Calculated properties

Q: What does HSE06 hybrid DFT give for Mg on Ga's site next to Zn on Ga's site in wurtzite GaN (P63mc) (charge 0, spin 1, about Cs symmetry, nucleus: N with 3 Ga at 1.92 to 1.94 Å and 1 Zn at 2.01 Å, 3.22 Å from the atom with the most spin, mean of 2 alike) (remark: probably depends on the cell's size; the sign means little, as η is near 1)?
A: The e²Qq/h (¹⁴N) is 0.41 MHz and the η is 0.96.